| Compound | System | Theory | Remark | Shift of the vacuum level from the unmodified surface (against the potential deep in the slab) [eV] |
|---|---|---|---|---|
| Ge(110), with one H on each top Ge atom, after replacing 8.8 H per nm² by Cl | 1.36 nm² cell | RPBE//r2SCAN+rVV10 | r2SCAN+rVV10 missed its lab check on level shifts | 1.73 |
| initially bare Si(111), with adatoms and rest atoms (2×2), after adsorbing 5.2 Br per nm² | 1.53 nm² cell | RPBE//r2SCAN+rVV10 | a rebuilt layer, which a real surface needn't reach; r2SCAN+rVV10 missed its lab check on level shifts | 0.44 |
| Cl-covered GaN(10$\bar{1}$0) at a coverage of 6.1 Cl atoms/nm², starting from the clean surface | cell area 0.99 nm² | rev-vdW-DF2//r2SCAN+rVV10 | a rebuilt layer, which a real surface needn't reach | 1.12 |
| 4H-SiC(000$\bar{1}$):H (one H per top C atom) following adsorption of 8.1 H per square nanometre | cell area 0.98 nm² | r2SCAN+rVV10 | a rebuilt layer, which a real surface needn't reach; on the hexagonally stacked one of this polytype's two terraces; this method missed its lab check on level shifts | 0.60 |